an extra Ge atom in amorphous SiO$_{2}$ with one OH group per six Si (q = +1 e, Fermi level in mid-gap, arithmetic mean over the global-minimum sites of the cells) was studied in r2SCAN (remark: not checked against measurements; the glass is a bond-switching model), where its solution energy (against bulk Ge) equals 2.54 eV and its solution energy (against a free Ge atom) equals -1.34 eV.
Within G0W0@ωB97X-D3(BJ)//ωB97X-D3(BJ), gaseous allyl (name: allyl radical) (remark: not checked against measurements) is found to have a binding energy of occupied level 7 (counted from the highest, with levels of like energy grouped) of 16.5 eV, a binding energy of occupied level 8 (counted from the highest, with levels of like energy grouped) of 18.8 eV, a binding energy of occupied level 9 (counted from the highest, with levels of like energy grouped) of 21.6 eV, a binding energy of occupied level 10 (counted from the highest, with levels of like energy grouped) of 22.4 eV and a binding energy of occupied level 11 (counted from the highest, with levels of like energy grouped) of 25.2 eV.
An ordered monolayer of the phosphonic acid C4H11O3P (R-PO(OH)2 → RPO3H* + ½ H2, R = butyl) on bare NiAl(110) (4.33 molecules per nm², 1 per cell) was studied in rev-vdW-DF2 (remark: this kind of calculation missed its lab check; such tilts were far too large), where its tilt of the tails from the surface normal equals 37 degrees.
Within PBEsol, polar orthorhombic (Pca21) HfO2 with Be on 3.12% of the cation sites and compensating vacancies on 1.56% of the O sites ((111) film at -2% biaxial strain, one quasi-random Hf31BeO63 cell, single domain, axis 1 the long one and 3 along the polarization as counted from fluorite) (remark: not checked against measurements) is found to have a piezoelectric constant e33 of -1.86 C/m², a piezoelectric constant e31 of -1.15 C/m², a piezoelectric constant e32 of -1.42 C/m², a piezoelectric constant e15 of -0.09 C/m² and a piezoelectric constant e24 of 0.64 C/m².
Within rev-vdW-DF2, a bilayer of GaSe-type In2SeTe (Te-In-In-Se from the bottom) on GaSe-type In2SeTe (Se-In-In-Te from the bottom) midway between AbbA BaaB and AbbA CbbC stacking (stacking listed bottom to top, anions in uppercase) (remark: not checked against measurements; sensitive to the choice of valence shells) is found to have an energy relative to AbbA BaaB stacking of 22.93 meV per unit cell and an interlayer spacing between the facing atomic planes of 3.442 Å.
Within r2SCAN with semicore states, a Ga atom (bonded to 4 O at 1.84 to 1.87 Å) in amorphous In-Ga-Zn-O (In:Ga:Zn = 3:2:1) (quenched sample no. 5, free of defects) (remark: such values missed their lab check; a learned potential made the glass) is found to have a quadrupole coupling C_Q of ⁷¹Ga of -17.4 MHz.
CH$_{3}$CH(CH$_{3}$)CH$_{3}$* → CH$_{3}$CH(CH$_{2}$)CH$_{3}$* + H* on Al/Ru-terminated RuAl(110) was studied in harmonic transition-state theory on optB88-vdW//rev-vdW-DF2 (remark: the same calculation in rev-vdW-DF2 missed its lab check on barriers), where its log10 of the forward rate constant in s⁻¹ (200 °C) equals 5.4, its log10 of the forward rate constant in s⁻¹ (300 °C) equals 6.6, its log10 of the forward rate constant in s⁻¹ (400 °C) equals 7.5, its log10 of the backward rate constant in s⁻¹ (300 °C, per site at unit coverages) equals 7.1 and its log10 of the reaction probability per collision from the gas (300 °C) equals -3.3.
Within optB88-vdW//rev-vdW-DF2, the reaction Mo(CH2CHCH2)Cp(CO)2* → Mo(CH2CHCH2)Cp(CO)* + CO* on Mo(110) precovered with 11.4 O per nm² (lateral cell area: 1.75 nm²) (remark: the same calculation in rev-vdW-DF2 missed its lab check on clean surfaces' barriers; the layer rearranges into a higher form than its reference, and a lower one may exist; the layer has a lower arrangement that the search missed; only an estimate, as no saddle converged) is found to have an activation barrier from the adsorbed reactant of 1.21 eV.
the second intermediate in the aqueous cleavage of the Ti-N bond of Ti(OOH)(OH)2-NHTi(OH)3 (a cluster model of titanium nitride in peroxide) by H2O2 (keeping its O-O bond) (3 further explicit waters, etchant at 1 mol/L, a path on which the metal first binds the new group; at this point: with the bond whole and a new group other than water on the metal) was studied in B3LYP-D4/C-PCM, where its Ti-N distance (bond to the leaving group) equals 2.206 Å.
S incorporated on the O sublattice next to Zr incorporated on the Hf sublattice in m-HfO$_{2}$ (charge -1, spin 1/2, on the O site with 3 Hf at a mean 2.08 Å, about C1 symmetry, nucleus: Hf with 7 O at 2.05 to 2.26 Å, 5.6 Å from the atom with the most spin) was studied in PBEsol on HSE06 geometries (remark: hardly checked against measurements for such a metal; the isotropic part lacks core polarization), where its isotropic ¹⁷⁷Hf hyperfine coupling a equals 9.67 MHz and its axial ¹⁷⁷Hf hyperfine coupling b (A∥ = a + 2b) equals -0.25 MHz.
Within DD-r2SCAN, B on Be's site in wurtzite BeO (P63mc) (net spin 0 μB at charge -1 and 1 μB at charge -2) (remark: it has rearranged away from the named sites; one charge is never the lowest (negative U); one vibration describes it poorly; from an extrapolated curve; such barriers missed their lab check, and real ones can be far lower) is found to have a Marcus capture barrier (electron capture at charge -1) of 0.22 eV.
Within ωB97M-V//r2SCAN+rVV10, the reaction Al* + 3 F* + pyridine(g) → Al vacancy + AlF3(py)(g) (py = pyridine) at a top Al atom (originally bonded to 6 F) on six-coordinate site of α-AlF$_{3}$(01$\bar{1}$2) (A = 1.92 nm² per surface cell) (remark: not checked against measurements) is found to have an overall reaction energy per atom removed of 3.59 eV.
Within r2SCAN+rVV10//rev-vdW-DF2, the reaction Ti(CH3CH(CH3)O)4* → Ti(CH3CH(CH3)O)3(CH3C(CH3)O)* + H* on Si-terminated C54-TiSi2(111) precovered with 4.4 I per nm² (lateral cell area: 1.82 nm²) (remark: the same calculation in rev-vdW-DF2 missed its lab check on clean surfaces' barriers; it binds differently on the clean surface) is found to have an energy of the transition state less that on the clean surface, both relative to the gas of 1.55 eV.
Within r2SCAN ΔSCF on r2SCAN+rVV10 geometries, a Si atom (in Cl5Si2; bonded to 2 Cl and Si, and to 2 Cu of the surface) of reacted Si2Cl6 (split into Cl5Si2 (on Cu) and Cl (on Cu)) on pristine copper (100) substrate (adsorption density 0.99 nm⁻²) (remark: its lab check passed, but had no case like this; other products may be lower) is found to have a core-level Si 2p3/2 binding energy (from the Fermi level, calibrated to one measured line) of 100.97 eV.
Within r2SCAN on HSE06 geometries, Re on Si's site in beta-Si3N4 (P63/m) (charge +1, spin 1, about Cs symmetry, nucleus: Si with 4 N at 1.72 to 1.74 Å, 3.09 Å from the atom with the most spin, mean of 2 alike) (remark: the isotropic part lacks core polarization) is found to have an isotropic ²⁹Si hyperfine coupling a of -12.1 MHz and an axial ²⁹Si hyperfine coupling b (A∥ = a + 2b) of -0.85 MHz.
Within r2SCAN, an O atom (bonded to 2 Ga and 1 Zn; 2.44 Å from the defect) at an O vacancy (charge +2; the missing O was bonded to 1 Ga and 3 Zn; nearest metals Ga at 2.1 Å, Zn at 2.2 Å, Zn at 2.3 Å, Zn at 2.4 Å and Zn at 3.7 Å) in a-GaZnO (Ga:Zn = 1:1) (remark: not checked against measurements; a learned potential made the glass; without the cell's charged background, about 0.2 eV higher per unit of positive charge; with the core hole its sign may differ) is found to have an initial-state O 1s binding-energy shift (relative to its element's mean in the defect-free film) of 0.14 eV and an initial-state O 1s binding-energy shift (relative to the same atom without the defect) of 0.88 eV.
Within r2SCAN on HSE06 geometries, Co incorporated on the B sublattice in BN (No. 216) (charge +1, spin 1/2, about Cs symmetry, nucleus: Co with 4 N at 1.74 to 1.75 Å, part of the defect and with the most spin) (remark: transition-metal guests' couplings missed their lab check; the orbital term is left out, and may be large; in a test radical the isotropic part was over 25% off the all-electron value) is found to have an isotropic ⁵⁹Co hyperfine coupling a of -70.0 MHz and an axial ⁵⁹Co hyperfine coupling b (A∥ = a + 2b) of -117 MHz.
gaseous MoH5 (name: molybdenum pentahydride) was studied in binary-encounter-Bethe (BEB) theory on Hartree-Fock orbitals with an ωB97M-V threshold (remark: not checked against measurements), where its total electron-impact ionization cross section at 10 eV equals 0.0651 Å² and its total electron-impact ionization cross section at 12 eV equals 0.227 Å².
Within r2SCAN+rVV10, the band of the O-H stretch of weakly hydrogen-bonded OH bonded to Mg and Si (one mode per cell) at the reacting site after the step Mg-O-H* + HfCl4 → Mg-O-HfCl3* + HCl (earlier: MgCp2 binds at O-H and loses Cp as CpH, then H2O replaces the grafted group's Cp with OH, releasing CpH) on (101)-oriented alpha-cristobalite SiO$_{2}$ with 4.9 Q3 Si-OH surface sites per nm² (A$_{cell}$ = 1.6 nm²) (remark: the product may have lower forms) is found to have a mean length of the stretching bonds of 0.974 Å, a Cartesian force constant between the bond's two atoms (along the bond) of 43.8 eV/Å² and a hydrogen-bond length from H to Cl of 2.44 Å.
Ta(NMe2)5 adsorbed on hydroxylated hexagonal La2O3(0001), with 10.0 OH per nm² (associative (non-dissociative) adsorption at 0.83 nm⁻²) was studied in HSE06-D3//r2SCAN+rVV10 (remark: not checked against measurements; one of several forms of this termination; the surface is metastable, as it has a lower form; a bond of the surface opens), where its adsorption energy (negative if bound) equals -1.64 eV.
In incorporated on the Ga sublattice next to a missing Ga atom in wurtzite GaN (charge 0, spin 3/2, about Cs symmetry, nucleus: N with 3 Ga at 1.94 Å, with the most spin) was studied in DD-PBE0 on HSE06 geometries, where its isotropic ¹⁴N hyperfine coupling a equals 10.8 MHz, its axial ¹⁴N hyperfine coupling b (A∥ = a + 2b) equals 12.0 MHz, its quadrupole coupling eQVzz/h of ¹⁴N equals 3.74 MHz and its net spin on the atom (in its Voronoi cell) equals 0.787 electrons.
Se on C's site in C (Fd-3m) (charge +1, 1 unpaired electron, no free-carrier scattering) was studied in r2SCAN + T-matrix and Boltzmann transport (remark: this method missed its lab check on dopants that give free carriers; leaves out scattering by the defect's spin or reorientation), where its threshold defect concentration (lowering the lattice thermal conductivity at 300 K by 10%) equals 7.1e+17 cm⁻³ and its threshold defect concentration (lowering the lattice thermal conductivity at 300 K by 50%) equals 1.1e+19 cm⁻³.
Within LAK on r2SCAN geometries, a Zn atom (bonded to 4 O at 1.88 to 2.09 Å) in amorphous Ga-Zn oxide (Ga:Zn = 2:1) (defect-free, quenched sample 8) (remark: such values missed their lab check; a learned potential made the glass) is found to have a quadrupole coupling C_Q of ⁶⁷Zn of 22.9 MHz.
Within ωB97M-V/SMD//B3LYP-D4, the aqueous cleavage of the Si-N bond of Si(NHSiH3)2(NH2)-NHSiH3 (a cluster model of silicon nitride) by HO2⁻ (keeping its O-O bond) (3 further explicit waters, etchant at 1 mol/L, associative path) (remark: this method missed its lab check) is found to have a Gibbs energy of the reactant complex relative to the separated reactants (25 °C) of 5.1 kJ/mol, a Gibbs energy of the first transition state relative to the separated reactants (Si-O forms, 25 °C) of 38.3 kJ/mol, a Gibbs energy of the first intermediate relative to the separated reactants (adduct, 25 °C) of 22.9 kJ/mol, a Gibbs energy of the second transition state relative to the separated reactants (H transfer, 25 °C) of 53.3 kJ/mol, a Gibbs energy of the second intermediate relative to the separated reactants (adduct, 25 °C) of 47.9 kJ/mol and a Gibbs energy of the third transition state relative to the separated reactants (Si-N breaks, 25 °C) of 52.0 kJ/mol.
the gas-phase oxidative addition Rh(MeCp) + CH4 → RhH(MeCp)(CH3) was studied in transition-state theory with Eckart tunneling on CCSD(T)//ωB97X-D3(BJ) (remark: the same calculation in ωB97M-V missed its lab check on rates; needs a change of spin, so may be far slower; may be far slower at low pressure; its basis overbinds saddles with such heavy atoms, so the barrier is probably too low), where its log10 of the rate constant in cm³ molecule⁻¹ s⁻¹ (100 °C, singlet path, high-pressure limit) equals -11.1, its log10 of the rate constant in cm³ molecule⁻¹ s⁻¹ (200 °C, singlet path, high-pressure limit) equals -11.6, its log10 of the rate constant in cm³ molecule⁻¹ s⁻¹ (300 °C, singlet path, high-pressure limit) equals -11.9 and its log10 of the rate constant in cm³ molecule⁻¹ s⁻¹ (400 °C, singlet path, high-pressure limit) equals -12.0.
Within r2SCAN ΔSCF, an O atom (neighbours Ga at 1.93 Å (which has 4 O), Ga at 2.08 Å (4 O), In at 2.13 Å (6 O), In at 2.21 Å (6 O); 2.58 Å from the defect) at interstitial H (charge -1; as H on metal; nearest metals Ga at 1.6 Å, In at 2.8 Å, In at 3.1 Å, In at 3.3 Å and Ga at 3.3 Å) in amorphous In-Ga-Zn-O (In:Ga:Zn = 4:1:1) (remark: not checked against measurements; a learned potential made the glass; usually not the lowest form at this charge; without the cell's charged background, about 0.2 eV higher per unit of positive charge) is found to have a core-level O 1s binding-energy shift (relative to its element's mean in the defect-free film) of -0.10 eV.
Ru at a Ni site of the [001] Σ5 (310) symmetric tilt grain boundary in C1 (CaF2-type) NiSi$_{2}$ (solute concentration at the boundary of 1 atom/0.92 nm²) was studied in PBEsol (remark: not checked against measurements), where its segregation energy from a substitutional site in bulk NiSi2 (negative if bound) (most stable site) equals 0.05 eV.
Within LAK on r2SCAN geometries, an O atom (bonded to 4 In; to 3 In without the defect; 3.18 Å from the defect) at an O vacancy (charge 0; the missing O was bonded to 1 In and 2 Ga; nearest metals Ga at 1.5 Å, Ga at 1.7 Å, In at 2.3 Å, In at 3.5 Å and In at 3.6 Å) in a-InGaO (In:Ga = 1:1) (remark: such values missed their lab check; a learned potential made the glass) is found to have a quadrupole coupling C_Q of ¹⁷O of 3.75 MHz.
Within PBEsol on HSE06 geometries, Pd incorporated on the Zr sublattice in m-ZrO$_{2}$ (charge -1, spin 1/2, about C1 symmetry, nucleus: Zr with 7 O at 2.00 to 2.32 Å, 3.94 Å from the atom with the most spin) (remark: not checked against measurements) is found to have a quadrupole coupling eQVzz/h of ⁹¹Zr of -30.9 MHz.
Within r2SCAN+rVV10, beryllium and silicon co-doped GaN, hexagonal BN-like polymorph with planarity enforced, 16.7% and 16.7% of cation sites respectively (fully relaxed, single Ga$_{32}$Be$_{8}$Si$_{8}$N$_{48}$ SQS) is found to have a volume per cation site of 20.59 Å³ and a c/a ratio of 1.469.
Within LAK on r2SCAN geometries, an O atom (bonded to 2 In and 1 Ga at 1.83 to 2.18 Å) in amorphous In-Ga-Zn-O (In:Ga:Zn = 2:3:1) (quenched sample no. 5, free of defects) (remark: such values missed their lab check; a learned potential made the glass) is found to have a quadrupole coupling C_Q of ¹⁷O of 3.78 MHz.
Within r2SCAN, an O atom (bonded to 1 In and 4 Zn; 3.49 Å from the defect) at interstitial H (charge -1; as H on metal; nearest metals Zn at 1.6 Å, Zn at 1.7 Å, In at 3.3 Å, Zn at 3.5 Å and In at 3.6 Å) in amorphous In-Zn oxide (In:Zn = 1:1) (remark: such values missed their lab check; a learned potential made the glass; usually not the lowest form at this charge) is found to have a quadrupole coupling C_Q of ¹⁷O of -1.39 MHz and a field-gradient asymmetry η of 0.64.